Calculated properties

PET-OMat-S+D3(BJ) (machine-learned potential) gives ordered GaTe0.5Se0.5 [P6_3mc] a volume of 27.2 Å³/atom.
r2SCAN gives Tl2BiO5 [C2/c] (uniaxially strained by -2.25% along [100]) a volume of 15.2 Å³/atom.
r2SCAN+D3(BJ) predicts that ZrS3 [Cmcm] (under an applied pressure of 1.5 GPa) has a volume of 20.5 Å³/atom.
r2SCAN predicts that MoRu4Co3 [Cmm2] (under an applied pressure of 1.5 GPa) has a volume of 12.7 Å³/atom.